Computed values

- TiCoAl (I4mm), neutral Ti vacancy, 27-atom cell, from the pure elements: HSE06 (remark: doubtful: it includes the strain energy of another functional's geometry) formation energy E_f 2.04 eV
- Li7VN4 (P42/nmc), neutral Li vacancy (next to 4 Li, 4 N and 2 V), 48-atom cell, from the pure elements: PBEsol formation energy E_f 2.28 eV
- tetragonal Ge3Pd4SiSr2 (P-4m2, No. 115), neutral Ge vacancy (5-fold site), 30-atom cell, from the pure elements: PBEsol formation energy E_f 1.99 eV
- monoclinic AuBaS3Sc (P2_1/m, No. 11), neutral Au vacancy, 48-atom cell, from the pure elements: HSE06 (remark: doubtful: it includes the strain energy of another functional's geometry) formation energy E_f -0.16 eV
- NbNiSn (F-43m), neutral Nb vacancy, 24-atom cell, from the pure elements: PBEsol formation energy E_f -1.00 eV
- trigonal GeTe2Y3 (P-3m1, No. 164), neutral interstitial B atom, 24-atom cell, from the pure elements: LDA (remark: doubtful: it includes the strain energy of another functional's geometry) formation energy E_f 2.53 eV
- triclinic Cu2ScZn10 (P-1, No. 2), neutral Cu vacancy, 26-atom cell, from the pure elements: PBEsol formation energy E_f 1.02 eV
- monoclinic BiSb2ScTe6 (Cm, No. 8), neutral Sb vacancy (site 1 of 2), 30-atom cell, from the pure elements: r2SCAN (remark: doubtful: it includes the strain energy of another functional's geometry) formation energy E_f 1.61 eV
- orthorhombic Mo3ReS4Se4 (Pmm2, No. 25), neutral Se vacancy (next to 1 Mo and 2 Re), 24-atom cell, from the pure elements: HSE06+D3(BJ) (remark: doubtful: it includes the strain energy of another functional's geometry) formation energy E_f 2.22 eV
- MgTiPtPd (F-43m), neutral Pt-on-Pd antisite, 32-atom cell, from the pure elements: r2SCAN formation energy E_f -0.53 eV
- Pb6SSe4Te (P1), neutral Se vacancy (site 2 of 4), 36-atom cell, from the pure elements: HSE06 (remark: doubtful: it includes the strain energy of another functional's geometry) formation energy E_f 2.41 eV
- RuIr (Cm), neutral Ir-on-Ru antisite (site 4 of 5), 30-atom cell, Ir-rich: PBEsol formation energy E_f 0.00 eV
- monoclinic Te8Ti5 (C2/m, No. 12), neutral Ti vacancy (8-fold site), 26-atom cell, Te-rich: HSE06 (remark: doubtful: it includes the strain energy of another functional's geometry) formation energy E_f -1.05 eV
- orthorhombic Ba2MnS3 (Pnma, No. 62), neutral interstitial H atom, 48-atom cell, from the pure elements: r2SCAN (remark: not the ground state) formation energy E_f 1.73 eV
- tetragonal GeLa2Pt4Si3 (P-4m2, No. 115), neutral antisite Pt on the Si sublattice (5-fold site), 30-atom cell, from the pure elements: r2SCAN formation energy E_f 1.05 eV
- trigonal CdHgS3Zn (P3m1, No. 156), neutral interstitial F atom, 24-atom cell, from the pure elements: PBEsol formation energy E_f -1.22 eV